Computed values

With DFT-r2SCAN, we obtain for the (111) anti-rutile dititanium nitride surface an electron work function of 4.17 eV.
Calculations on the (130) GaY₃S₂ surface (Immm, no. 71) with DFT-r2SCAN yield an electron work function of 3.22 eV.
Calculations on the (001) Au₂Ir₄Sc₃Lu₂K surface (P4/mmm, no. 123) with DFT-r2SCAN yield an electron work function of 2.38 eV.
With r2SCAN+rVV10, we obtain for the (101) Ir₂CsB₂ surface (Fddd, no. 70) an electron work function of 3.04 eV.